Simulation summary

MACE-MPA-0+D3(BJ) (machine-learned potential) gives CO2 (space group Pa-3) an energy relative to the P42/mnm structure of -6.00 meV/atom.